{"compound": "amorphous Ga-Zn-O with Ga:Zn = 2:1", "system": "Zn atom (bonded to 3 O; 3.64 Å from the defect) at interstitial H (charge -1; as H on metal; nearest metals Ga at 1.7 Å, Ga at 1.8 Å, Ga at 3.2 Å, Ga at 3.3 Å and Ga at 3.6 Å)", "method": "HSE06 on r2SCAN geometries", "remark": "such values missed their lab check; a learned potential made the glass; usually not the lowest form at this charge; includes a lasting rearrangement of the glass", "zinc-67 quadrupolar coupling C_Q [MHz]": 56.6}
{"compound": "amorphous InGaZnO4 (cooled at 270 K/ps)", "system": "Zn atom (bonded to 4 O; 2.59 Å from the defect) at interstitial H (charge -1; as a hydroxyl; nearest metals Zn at 2.6 Å, In at 2.6 Å, In at 2.7 Å, Ga at 3.0 Å and In at 3.4 Å)", "method": "HSE06 on r2SCAN geometries", "remark": "such values missed their lab check; a learned potential made the glass; metals trap two of the electrons, and in HSE06 such forms are almost never as stable as charge +1", "zinc-67 quadrupolar coupling C_Q [MHz]": 15.7}
{"compound": "amorphous In-Ga-Zn oxide (In:Ga:Zn = 3:1:2)", "system": "Zn atom (bonded to 5 O; 3.64 Å from the defect) at an O vacancy holding one H (charge +1; as H on metal; the missing O was bonded to 4 In; nearest metals In at 2.1 Å, In at 2.3 Å, In at 2.3 Å, In at 2.5 Å and Ga at 3.5 Å)", "method": "HSE06 on r2SCAN geometries", "remark": "such values missed their lab check; a learned potential made the glass", "zinc-67 quadrupolar coupling C_Q [MHz]": 21.3}
{"compound": "amorphous In-Zn-O with In:Zn = 1:1", "system": "Zn atom (bonded to 4 O; 3.24 Å from the defect) at an O vacancy (charge +2; the missing O was bonded to 2 In and 2 Zn; nearest metals Zn at 2.3 Å, In at 2.5 Å, In at 2.7 Å, Zn at 3.1 Å and Zn at 3.2 Å)", "method": "DFT-r2SCAN", "remark": "such values missed their lab check; a learned potential made the glass", "zinc-67 quadrupolar coupling C_Q [MHz]": 29.9, "EFG asymmetry parameter η": 0.29}
{"compound": "a-InGaZnO (In:Ga:Zn = 1:1:2)", "system": "Zn atom (bonded to 4 O and 1 H; to 4 O without the defect; 1.83 Å from the defect) at interstitial H (charge -1; as H on metal; nearest metals Zn at 1.7 Å, Zn at 1.8 Å, Ga at 2.2 Å, Zn at 2.9 Å and Zn at 3.1 Å)", "method": "LAK on r2SCAN geometries", "remark": "such values missed their lab check; a learned potential made the glass; usually not the lowest form at this charge; includes a lasting rearrangement of the glass", "zinc-67 quadrupolar coupling C_Q [MHz]": 27.4}
{"compound": "amorphous In-Zn-O with In:Zn = 1:3", "system": "Zn atom (bonded to 5 O; to 4 O without the defect; 2.54 Å from the defect) at interstitial H (charge +1; as a hydroxyl; nearest metals Zn at 2.5 Å, Zn at 2.5 Å, Zn at 2.6 Å, Zn at 2.6 Å and Zn at 2.6 Å)", "method": "LAK on r2SCAN geometries", "remark": "such values missed their lab check; a learned potential made the glass; includes a lasting rearrangement of the glass", "zinc-67 quadrupolar coupling C_Q [MHz]": 11.9}
{"compound": "a-InGaZnO (In:Ga:Zn = 1:1:4)", "system": "Zn atom (bonded to 4 O and 1 H; to 4 O without the defect; 1.89 Å from the defect) at an O vacancy holding two H (charge +2; as one H on metal and a hydroxyl; the missing O was bonded to 2 Ga and 1 Zn; nearest metals Ga at 1.8 Å, Zn at 1.9 Å, Ga at 2.0 Å, Ga at 3.2 Å and Ga at 3.4 Å)", "method": "HSE06 on r2SCAN geometries", "remark": "such values missed their lab check; a learned potential made the glass", "zinc-67 quadrupolar coupling C_Q [MHz]": -17.5}
{"compound": "a-InGaZnO (In:Ga:Zn = 2:1:2)", "system": "Zn atom (bonded to 4 O; 3.57 Å from the defect) at an O vacancy (charge +2; the missing O was bonded to 1 In and 2 Ga; nearest metals Ga at 2.6 Å, In at 2.7 Å, Ga at 2.8 Å, Zn at 3.3 Å and Ga at 3.3 Å)", "method": "HSE06 on r2SCAN geometries", "remark": "such values missed their lab check; a learned potential made the glass", "zinc-67 quadrupolar coupling C_Q [MHz]": -11.2}
{"compound": "amorphous In-Zn-O with In:Zn = 1:2", "system": "Zn atom (bonded to 4 O at 1.93 to 2.04 Å), defect-free, melt-quenched sample 1", "method": "DFT-r2SCAN", "remark": "such values missed their lab check; a learned potential made the glass", "zinc-67 quadrupolar coupling C_Q [MHz]": 32.0, "EFG asymmetry parameter η": 0.40}
{"compound": "amorphous Ga-Zn-O with Ga:Zn = 1:5", "system": "Zn atom (bonded to 4 O; 2.75 Å from the defect) at an O vacancy holding two H (charge +2; as one H on metal and a hydroxyl; the missing O was bonded to 4 Zn; nearest metals Zn at 2.1 Å, Zn at 2.2 Å, Zn at 2.3 Å, Zn at 2.8 Å and Zn at 3.7 Å)", "method": "DFT-r2SCAN", "remark": "such values missed their lab check; a learned potential made the glass", "zinc-67 quadrupolar coupling C_Q [MHz]": 23.1, "EFG asymmetry parameter η": 0.52}
{"compound": "a-InGaZnO (In:Ga:Zn = 2:1:1)", "system": "Zn atom (bonded to 4 O at 1.89 to 2.07 Å) (the lower in coupling of 2 such), defect-free, melt-quenched sample 7", "method": "HSE06 on r2SCAN geometries", "remark": "such values missed their lab check; a learned potential made the glass", "zinc-67 quadrupolar coupling C_Q [MHz]": 23.7}
{"compound": "amorphous Ga-Zn-O with Ga:Zn = 1:1", "system": "Zn atom (bonded to 4 O at 1.93 to 2.14 Å), defect-free, melt-quenched sample 2", "method": "r2SCAN with semicore states", "remark": "such values missed their lab check; a learned potential made the glass", "zinc-67 quadrupolar coupling C_Q [MHz]": 24.8}
{"compound": "amorphous In-Zn-O with In:Zn = 1:5", "system": "Zn atom (bonded to 4 O; 2.71 Å from the defect) at interstitial H (charge -1; as a hydroxyl; nearest metals Zn at 2.3 Å, Zn at 2.3 Å, Zn at 2.6 Å, Zn at 2.7 Å and Zn at 2.9 Å)", "method": "HSE06 on r2SCAN geometries", "remark": "such values missed their lab check; a learned potential made the glass; it may ionize in a larger cell; metals trap two of the electrons, and in HSE06 such forms are almost never as stable as charge +1", "zinc-67 quadrupolar coupling C_Q [MHz]": -18.3}
{"compound": "a-InGaZnO (In:Ga:Zn = 5:1:3)", "system": "Zn atom (bonded to 5 O; to 4 O without the defect; 2.63 Å from the defect) at interstitial H (charge -1; as a hydroxyl; nearest metals Zn at 2.5 Å, Zn at 2.6 Å, Zn at 2.6 Å, In at 2.9 Å and In at 2.9 Å)", "method": "DFT-r2SCAN", "remark": "such values missed their lab check; a learned potential made the glass; metals trap two of the electrons, and in HSE06 such forms are almost never as stable as charge +1; includes a lasting rearrangement of the glass; the sign means little, as η is near 1", "zinc-67 quadrupolar coupling C_Q [MHz]": -7.9, "EFG asymmetry parameter η": 1}
{"compound": "a-InGaZnO (In:Ga:Zn = 1:3:2)", "system": "Zn atom (bonded to 4 O and 1 H; to 4 O without the defect; 2.19 Å from the defect) at interstitial H (charge -1; as H on metal; nearest metals In at 1.8 Å, Zn at 2.2 Å, Zn at 2.9 Å, Zn at 2.9 Å and Ga at 3.1 Å)", "method": "LAK on r2SCAN geometries", "remark": "such values missed their lab check; a learned potential made the glass; usually not the lowest form at this charge; includes a lasting rearrangement of the glass", "zinc-67 quadrupolar coupling C_Q [MHz]": 40.5}
{"compound": "a-InGaZnO (In:Ga:Zn = 4:1:1)", "system": "Zn atom (bonded to 4 O; 2.77 Å from the defect) at interstitial H (charge -1; as H on metal; nearest metals In at 1.8 Å, Zn at 2.1 Å, In at 2.6 Å, Zn at 2.8 Å and In at 3.0 Å)", "method": "DFT-r2SCAN", "remark": "such values missed their lab check; a learned potential made the glass; usually not the lowest form at this charge", "zinc-67 quadrupolar coupling C_Q [MHz]": 17.8, "EFG asymmetry parameter η": 0.36}